compound & symmetry & case & theory & formation energy [eV] \\
\hline
Ni$_{3}$O$_{4}$ (nickel oxide) & Cmmm & neutral Ni vacancy defect, Ni-rich & r2SCAN+U & 4.52 \\
KCu3S2 & C2/m & neutral Cu vacancy, Cu-rich & r2SCAN meta-GGA & -0.14 \\
Bi$_{2}$MgTe$_{4}$ (bismuth magnesium telluride) & R$\bar{3}$m & neutral Te vacancy defect, Te-rich & r2SCAN meta-GGA & 1.81 \\
InAgTeSe & I2$_{1}$2$_{1}$2$_{1}$ & neutral Se vacancy defect, Se-rich & r2SCAN meta-GGA & 2.20 \\
GaTi$_{3}$N$_{2}$ (gallium titanium nitride) & P6$_{3}$/mmc & neutral N vacancy defect, N-rich & r2SCAN meta-GGA & 3.70 \\
intermetallic Ta$_{2}$Nb$_{5}$Co$_{6}$ & R$\bar{3}$m & neutral Nb vacancy defect, Nb-rich & r2SCAN meta-GGA & 2.38 \\
Sr$_{3}$Lu$_{4}$O$_{9}$ (strontium lutetium oxide) & R32 & neutral O vacancy defect, O-rich & r2SCAN meta-GGA & 6.55 \\
CsLaCdS$_{3}$ (cesium lanthanum cadmium sulfide) & Cmcm & neutral S vacancy defect, S-rich & HSE06 hybrid DFT & 2.94 \\
Sr$_{2}$GeO$_{4}$ (strontium orthogermanate) & P2$_{1}$/c & neutral O vacancy defect, O-rich & HSE06 hybrid DFT & 3.76 \\
inverse Heusler Mn2CoSi & F-43m & neutral Co vacancy, Co-rich & r2SCAN meta-GGA & 0.74 \\
Cu$_{2}$ScTe$_{3}$ (copper scandium telluride) & C2/m & neutral Cu vacancy defect, Cu-rich & r2SCAN+rVV10 & 0.57 \\
Cu$_{3}$Co$_{9}$O$_{16}$ (copper cobalt oxide) & C222 & neutral O vacancy defect, O-rich & r2SCAN meta-GGA & 3.70 \\
ordered ZnSe$_{0.8}$S$_{0.2}$ & I$\bar{4}$ & neutral Zn vacancy defect, Zn-rich & r2SCAN+rVV10 & 3.75 \\
CuGeAsTe & R3m & neutral Ge vacancy defect, Ge-rich & r2SCAN meta-GGA & 0.76 \\
Ti$_{8}$N$_{5}$ (titanium nitride) & R$\bar{3}$m & neutral N vacancy defect, N-rich & r2SCAN meta-GGA & 4.22 \\
HfSn2O6 & Pbcn & neutral O vacancy, O-rich & r2SCAN meta-GGA & 4.43 \\